Computed values

r2SCAN+rVV10 run on SnGe2As3 (space group C2/m), 119Sn Mössbauer spectrum finished: Sn Mössbauer isomer shift with respect to CaSnO₃ or SnO₂ = 1.89 mm/s, Sn quadrupole splitting = 0.49 mm/s, EFG Vzz (Sn) = -5.31 ×10²¹ V/m², asymmetry parameter η of the Sn EFG tensor = 0.82
r2SCAN+U run on monoclinic In1 O8 P2 V1 (space group C2/m) finished: volume per atom = 11 Å3/atom